Simulation summary

r²SCAN run on Al2IrRh in P4/mmm, No. 123 finished: lowest principal value of ρe-ph at room temperature from the r2SCAN functional = 5.22 uOhm cm, r2SCAN electrical resistivity anisotropy ratio (max/min) = 1.04, phonon-limited resistivity at 77 K from the Ziman formula (r2SCAN) = 0.67 uOhm cm, phonon-limited temperature coefficient of resistivity α (r2SCAN, 300 K) = 0.39 % per K, Drude mean free time of electrons at room temperature from the r2SCAN functional = 45.1 fs, intraband plasma energy at the r2SCAN level = 4.53 eV
r²SCAN run on Cd3Na in Pm-3m, No. 221 finished: lowest principal value of ρe-ph at room temperature from the r2SCAN functional = 10.42 uOhm cm, r2SCAN electrical resistivity anisotropy ratio (max/min) = 1, phonon-limited resistivity at 77 K from the Ziman formula (r2SCAN) = 2.42 uOhm cm, phonon-limited temperature coefficient of resistivity α (r2SCAN, 300 K) = 0.34 % per K, Drude mean free time of electrons at room temperature from the r2SCAN functional = 7.0 fs, intraband plasma energy at the r2SCAN level = 8.20 eV